r2SCAN meta-GGA run on cubic NaSrCoH₆ (space group #216) finished: electron effective mass m* = 0.79 m₀
r2SCAN meta-GGA run on Y2SbH3 (space group C2/m) finished: electron effective mass m* = 0.50 m₀
r2SCAN meta-GGA run on Ag6Au2Se3S (space group C2) finished: electron effective mass m* = 0.22 m₀
r2SCAN+rVV10 run on triclinic C₂₈H₂₄N₆NiO₄S₄ (space group #2) finished: electron effective mass m* = 7.30 m₀
r2SCAN meta-GGA run on monoclinic SrCaLaSbO₆ (space group #7) finished: electron effective mass m* = 0.68 m₀
r2SCAN+U+rVV10 run on monoclinic MnAlCl₆ (space group #5) finished: electron effective mass m* = 2.90 m₀
r2SCAN meta-GGA run on BeSiO3 (space group Ibam) finished: electron effective mass m* = 0.52 m₀
r2SCAN+U run on MgCr2O6 (space group C2/m) finished: electron effective mass m* = 6.40 m₀
r2SCAN+rVV10 run on tetragonal Tl₂ZnSnTe₄ (space group #121) finished: electron effective mass m* = 0.20 m₀
r2SCAN+rVV10 run on I-Cu₂MoS₄ finished: electron effective mass m* = 1.60 m₀
r2SCAN+rVV10 run on hexagonal WMo₃Te₂Se₆ (space group #187) finished: electron effective mass m* = 0.78 m₀
r2SCAN meta-GGA run on rhombohedral KNaAl₂H₈ (space group #166) finished: electron effective mass m* = 0.59 m₀
r2SCAN+rVV10 run on cubic Rb₂AgYbCl₆ (space group #225) finished: electron effective mass m* = 6.40 m₀
r2SCAN meta-GGA run on trigonal CsTlHfF₆ (space group #149) finished: electron effective mass m* = 1.30 m₀
r2SCAN+rVV10 run on tetragonal Cs₄HTeCl (space group #107) finished: electron effective mass m* = 0.46 m₀
r2SCAN+rVV10 run on Rb3K2InBr6 (space group C2/m) finished: electron effective mass m* = 0.73 m₀
r2SCAN+U+rVV10 run on cubic Rb₂NaVCl₆ (space group #225) finished: electron effective mass m* = 7.00 m₀
r2SCAN+U run on RbUGeO5 (space group C2/c) finished: electron effective mass m* = 3.40 m₀
r2SCAN+rVV10 run on cubic Cs₆CdBr₈ (space group #225) finished: electron effective mass m* = 0.54 m₀
r2SCAN+rVV10 run on triclinic TaP₄S₅Cl₅ (space group #2) finished: electron effective mass m* = 6.30 m₀
r2SCAN+rVV10 run on tetragonal TlBaPaS₄ (space group #107) finished: electron effective mass m* = 2.80 m₀
r2SCAN meta-GGA run on Zn3(OH)2F4 (space group Pnnm) finished: electron effective mass m* = 0.43 m₀
r2SCAN+rVV10 run on tetragonal Rb₂TeBr₂Cl₄ (space group #87) finished: electron effective mass m* = 0.63 m₀
r2SCAN+rVV10 run on triclinic C₁₇H₁₃FN₂OS (space group #2) finished: electron effective mass m* = 2.80 m₀